## tetragonal Nb4N3 (space group I4/mmm, #139), H hopping between interstitial positions, along [001], the slowest diffusion direction, tunneling neglected
r2SCAN+rVV10 + harmonic transition-state theory on rescaled r2SCAN geometries and vibrations results
remark: not checked against measurements; a lower path may have been missed
log10 diffusivity (m²/s, T = 100 °C): -53.3
log10 diffusivity (m²/s, T = 400 °C): -31.7
log10 diffusivity (m²/s, T = 800 °C): -21.8
diffusion activation energy Q (from the slope of the Arrhenius plot at 400 °C): 3.57 eV
log₁₀[D₀/(m² s⁻¹)] at 400 °C: -4.9

## hexagonal Ti2AlN (space group P63/mmc, #194), F hopping between interstitial positions, in the (001) plane, along the fastest axis
r2SCAN+rVV10 + harmonic transition-state theory on rescaled r2SCAN geometries and vibrations results
remark: not checked against measurements; one saddle of the network is mostly a move of host atoms, with an assumed prefactor
log10 diffusivity (m²/s, T = 100 °C): -22.5
log10 diffusivity (m²/s, T = 400 °C): -15.2
log10 diffusivity (m²/s, T = 800 °C): -11.8
diffusion activation energy Q (from the slope of the Arrhenius plot at 400 °C): 1.22 eV
log₁₀[D₀/(m² s⁻¹)] at 400 °C: -6.1

## added bromine atom in amorphous Ru50Ta50, averaged over the simulated samples, no tunneling contribution
r2SCAN + harmonic transition-state theory results
remark: not checked against measurements; a site's energy may be too low, if the glass itself settled; a most stable site has a host atom moved to another place, and a lower one may have been missed; the chain of hops may not join up in DFT; for H in metallic glasses such barriers are mostly above the measured ones; a learned potential made the glass; may be off by several orders of magnitude
log₁₀[D(25 °C)/(m²/s)]: -52.2
log₁₀[D(100 °C)/(m²/s)]: -43.1
log₁₀[D(400 °C)/(m²/s)]: -27.1

## cubic Al (space group Fm-3m, #225), S hopping between interstitial positions
RPBE + harmonic transition-state theory on rescaled r2SCAN geometries and vibrations results
remark: not checked against measurements; the barrier differs much at the rougher settings that chose the path; most of the impurity would be trapped at vacancies, so a measured diffusivity would be lower
log10 diffusivity (m²/s, T = 100 °C): -12.3
log10 diffusivity (m²/s, T = 400 °C): -9.6
log10 diffusivity (m²/s, T = 800 °C): -8.4
diffusion activation energy Q (from the slope of the Arrhenius plot at 400 °C): 0.44 eV
log₁₀[D₀/(m² s⁻¹)] at 400 °C: -6.3

## ZrN (space group Fm-3m), He migration by the interstitial mechanism
RPBE + harmonic transition-state theory on rescaled r2SCAN geometries and vibrations results
remark: not checked against measurements; most of the impurity would be trapped at vacancies, so a measured diffusivity would be lower
log10 diffusivity (m²/s, T = 100 °C): -18.9
log10 diffusivity (m²/s, T = 400 °C): -13.2
log10 diffusivity (m²/s, T = 800 °C): -10.6
diffusion activation energy Q (from the slope of the Arrhenius plot at 400 °C): 0.94 eV
log₁₀[D₀/(m² s⁻¹)] at 400 °C: -6.2

## added helium atom in amorphous Ti35Si22N43, averaged over the simulated samples, no tunneling contribution
PBEsol + harmonic transition-state theory on rescaled r2SCAN geometries and vibrations results
remark: not checked against measurements; the glass itself settled at a site, which makes this unsure; a most stable site has a host atom moved to another place, and a lower one may have been missed; for H in metallic glasses such barriers are mostly above the measured ones; leaves out a cell whose lowest site has an imaginary mode; a learned potential made the glass; may be off by several orders of magnitude
log₁₀[D(25 °C)/(m²/s)]: -41.6
log₁₀[D(100 °C)/(m²/s)]: -34.6
log₁₀[D(400 °C)/(m²/s)]: -22.2

## tetragonal Ta4N5 (space group I4/m, #87), C hopping between interstitial positions, via kick-out of N by C, along the slowest diffusion direction, in the (001) plane
PBEsol + harmonic transition-state theory on rescaled r2SCAN geometries and vibrations results
remark: not checked against measurements; most of the impurity would be trapped at vacancies, so a measured diffusivity would be lower
log10 diffusivity (m²/s, T = 100 °C): -56.6
log10 diffusivity (m²/s, T = 400 °C): -33.7
log10 diffusivity (m²/s, T = 800 °C): -23.1
diffusion activation energy Q (from the slope of the Arrhenius plot at 400 °C): 3.80 eV
log₁₀[D₀/(m² s⁻¹)] at 400 °C: -5.2

## TiTaN2 (space group I41/amd), O migration by the interstitial mechanism, on the way O takes a site of N and pushes that atom out, in the slowest direction, within the (001) plane
r2SCAN+rVV10 + harmonic transition-state theory on rescaled r2SCAN geometries and vibrations results
remark: not checked against measurements; the real crystal is probably full of vacancies, unlike this ideal one; one saddle of the network is mostly a move of host atoms, with an assumed prefactor; most of the impurity would be trapped at vacancies, so a measured diffusivity would be lower
log10 diffusivity (m²/s, T = 100 °C): -21.7
log10 diffusivity (m²/s, T = 400 °C): -15.2
log10 diffusivity (m²/s, T = 800 °C): -12.2
diffusion activation energy Q (from the slope of the Arrhenius plot at 400 °C): 1.08 eV
log₁₀[D₀/(m² s⁻¹)] at 400 °C: -7.1

## hexagonal NbB2 (space group P6/mmm, #191), O hopping between interstitial positions, [001] direction, where diffusivity is lowest
PBEsol + harmonic transition-state theory on rescaled r2SCAN geometries and vibrations results
remark: not checked against measurements; the real crystal is probably full of vacancies, unlike this ideal one; most of the impurity would be trapped at vacancies, so a measured diffusivity would be lower
log10 diffusivity (m²/s, T = 100 °C): -20.0
log10 diffusivity (m²/s, T = 400 °C): -13.9
log10 diffusivity (m²/s, T = 800 °C): -11.0
diffusion activation energy Q (from the slope of the Arrhenius plot at 400 °C): 1.02 eV
log₁₀[D₀/(m² s⁻¹)] at 400 °C: -6.2

## cubic Pt (space group Fm-3m, #225), P hopping between interstitial positions
RPBE + harmonic transition-state theory on rescaled r2SCAN geometries and vibrations results
remark: not checked against measurements; run without spin, though r2SCAN would give the crystal moments; the small cell strains the saddle, raising its energy; most of the impurity would be trapped at vacancies, so a measured diffusivity would be lower
log10 diffusivity (m²/s, T = 100 °C): -20.0
log10 diffusivity (m²/s, T = 400 °C): -13.8
log10 diffusivity (m²/s, T = 800 °C): -11.0
diffusion activation energy Q (from the slope of the Arrhenius plot at 400 °C): 1.03 eV
log₁₀[D₀/(m² s⁻¹)] at 400 °C: -6.2

## hexagonal Ti (space group P63/mmc, #194), He hopping between interstitial positions, in the (001) plane, where transport is slowest
RPBE + harmonic transition-state theory on rescaled r2SCAN geometries and vibrations results
remark: not checked against measurements
log10 diffusivity (m²/s, T = 100 °C): -9.5
log10 diffusivity (m²/s, T = 400 °C): -7.8
log10 diffusivity (m²/s, T = 800 °C): -7.1
diffusion activation energy Q (from the slope of the Arrhenius plot at 400 °C): 0.26 eV
log₁₀[D₀/(m² s⁻¹)] at 400 °C: -5.9

## CoSi2 (space group Fm-3m), B migration by the interstitial mechanism, at rest B takes a site of Co and pushes that atom out
r2SCAN+rVV10 + harmonic transition-state theory on rescaled r2SCAN geometries and vibrations results
remark: not checked against measurements; the lowest interstitial has a host atom off its site, which may take a high barrier to reach; in the undisturbed crystal it would dissolve less, bind to vacancies much more strongly and perhaps move faster; reaching this path from the most stable site may cost more
log10 diffusivity (m²/s, T = 100 °C): -41.1
log10 diffusivity (m²/s, T = 400 °C): -25.6
log10 diffusivity (m²/s, T = 800 °C): -18.4
diffusion activation energy Q (from the slope of the Arrhenius plot at 400 °C): 2.57 eV
log₁₀[D₀/(m² s⁻¹)] at 400 °C: -6.3

## hexagonal TaB2 (space group P6/mmm, #191), C hopping between interstitial positions, [001] direction, where diffusivity is lowest
PBEsol + harmonic transition-state theory on rescaled r2SCAN geometries and vibrations results
remark: not checked against measurements; the real crystal is probably full of vacancies, unlike this ideal one; most of the impurity would be trapped at vacancies, so a measured diffusivity would be lower
log10 diffusivity (m²/s, T = 100 °C): -16.8
log10 diffusivity (m²/s, T = 400 °C): -12.3
log10 diffusivity (m²/s, T = 800 °C): -10.3
diffusion activation energy Q (from the slope of the Arrhenius plot at 400 °C): 0.74 eV
log₁₀[D₀/(m² s⁻¹)] at 400 °C: -6.7

## orthorhombic TiSi (space group Pnma, #62), P hopping between interstitial positions, [001] direction, where diffusivity is lowest
PBEsol + harmonic transition-state theory on rescaled r2SCAN geometries and vibrations results
remark: not checked against measurements; most of the impurity would be trapped at vacancies, so a measured diffusivity would be lower
log10 diffusivity (m²/s, T = 100 °C): -36.5
log10 diffusivity (m²/s, T = 400 °C): -23.0
log10 diffusivity (m²/s, T = 800 °C): -16.7
diffusion activation energy Q (from the slope of the Arrhenius plot at 400 °C): 2.24 eV
log₁₀[D₀/(m² s⁻¹)] at 400 °C: -6.2

## hexagonal TaSi2 (space group P6222, #180), B hopping between interstitial positions, in the (001) plane, along the fastest axis
r2SCAN + harmonic transition-state theory results
remark: not checked against measurements; most of the impurity would be trapped at vacancies, so a measured diffusivity would be lower
log10 diffusivity (m²/s, T = 100 °C): -33.3
log10 diffusivity (m²/s, T = 400 °C): -21.0
log10 diffusivity (m²/s, T = 800 °C): -15.3
diffusion activation energy Q (from the slope of the Arrhenius plot at 400 °C): 2.05 eV
log₁₀[D₀/(m² s⁻¹)] at 400 °C: -5.7

## tetragonal Ta4N3 (space group I4/mmm, #139), C hopping between interstitial positions, C replacing and ejecting N, fast direction in (001)
RPBE + harmonic transition-state theory on rescaled r2SCAN geometries and vibrations results
remark: not checked against measurements; a lower path may have been missed
log10 diffusivity (m²/s, T = 100 °C): -60.3
log10 diffusivity (m²/s, T = 400 °C): -35.7
log10 diffusivity (m²/s, T = 800 °C): -24.3
diffusion activation energy Q (from the slope of the Arrhenius plot at 400 °C): 4.08 eV
log₁₀[D₀/(m² s⁻¹)] at 400 °C: -5.1